Computed values

[GGA-PBE] BiAl₄As₂Sb (11-20) surface (R3m), 4.3 Å thick film: computed bandgap energy = 1.63 eV
[PBE0@PBE] TaLuO₄ (P2/c): computed bandgap energy = 7.01 eV
[HSE06@PBE] ordered Sn₀.₅Ge₀.₅S₀.₂₅Se₀.₇₅ (Pm), 2D form, number of layers: 2: computed bandgap energy = 1.18 eV
[HSE06@PBE] tetragonal ZrO₂ (1 0 0) surface, 5.4 Å thick film: computed bandgap energy = 4.43 eV [observed: bulk ZrO2 (tetragonal, P42/nmc): band gap = 5.8 eV]